First-principles data

Calculations on the lithium calcium sulfide Li2Ca3S4 (#15) with HSE06 hybrid DFT yield a calculated least direct gap of 4.43 eV.

Calculations on ThI2F2 (#166) with r²SCAN+rVV10 yield a density of 5.91 g/cm³, an energy above competing phases of 70 meV/atom and a cohesive energy of 5.06 eV/atom.

Calculations on the (0001) face of manganese iron gallium germanide Mn3Fe6Ga3Ge2 (#187) with RPBE yield an adsorption energy of N by RPBE of -0.55 eV, an adsorption energy of O by RPBE of -0.24 eV and an adsorption energy of N less that of O by RPBE of -0.31 eV.

With DFT (PBE), we obtain for Ba3InN (Pm-3m) a formation energy of -0.4 eV per atom.